DFT results

F on the O site of an amorphous Al2O3 film stacked between W(110) electrodes (site coordinated to 1 Al and 3 W, 1.9 Å from the electrode's surface plane at interface 1, 8.8×10¹³ cm⁻²) was studied in hybrid DFT (HSE06) (remark: one site in one model; not checked against measurements), where its E_f at the electrode's E_F (F2 and O2 molecule references) equals 0.04 eV.